tetragonal (P42/nmc) HfO2 with Sn on 6.25% of the cation sites, clamped to the polar phase's (001) plane at 0% biaxial strain, in its own lowest orientation, one quasi-random Hf30Sn2O64 cell; PBEsol (remark: the same calculation in r2SCAN+rVV10 missed its lab check; the tetragonal cell is distorted, and is tetragonal only on average); energy relative to the polar Pca21 film 66.1 meV per formula unit
near-interface Si dangling bond with three C neighbours in SiO2 on the polar 4H-SiC surfaces, 0.8 Å into the 4H-SiC from interface 1, the Si face, (0001), of 4H-SiC against SiO2, total charge +1, reaction: Si-H → H in one of that atom's back bonds; HISS (remark: one path at one site in one model; the same calculation in HSE06 missed its lab check); energy of the transition state relative to the neutral passivated site alone and a hole at the valence edge of 4H-SiC 1.70 eV; energy of the final state relative to the neutral passivated site alone and a hole at the valence edge of 4H-SiC 1.57 eV
amorphous oxide of In and Ga in the atomic ratio 3:1, O atom (bonded to 3 In and 1 Ga; 2.70 Å from the defect) at an O vacancy holding two H (charge +2; as one H on metal and a hydroxyl; the missing O was bonded to 3 In and 1 Ga; nearest metals Ga at 2.0 Å, In at 2.1 Å, In at 2.2 Å, In at 2.4 Å and In at 3.6 Å); r2SCAN (remark: such values missed their lab check; a learned potential made the glass); quadrupole coupling C_Q of ¹⁷O -2.18 MHz; field-gradient asymmetry η 0.54
bare Co(0001), ordered monolayer of the thiol C12H26S (R-SH → RS* + ½ H2, R = dodecyl), 5.44 molecules per nm², 2 per cell; BEEF-vdW on rev-vdW-DF2 geometries (remark: this kind of calculation missed its lab check; such changes were mostly too negative); change in work function on coating -1.56 eV